Computed values

tetragonal Ag2ClF (#123) by SevenNet-l3i5 (machine-learned potential) (remark: without LO-TO splitting) -> highest zone-center phonon 212 cm-1
Na4MgTe2Cl2 (I4/mmm), -0.75% uniaxial strain along [110] by PBE (remark: without LO-TO splitting) -> highest zone-center phonon 283 cm-1